Calculated properties

tetragonal titanium iridium silicide (Ti2IrSi2) (space group P4/mbm, No. 127), Co-on-Ir substitution, 1 of 8 replaced / GAM / DOS near E_F (about ±0.4 eV) 0.555 states/eV per atom
monoclinic intermetallic PtNiGa(110) surface (space group C2/m, No. 12), t_film = 10.2 Å / DFT (PBEsol) / calculated electronic band gap 0.00 eV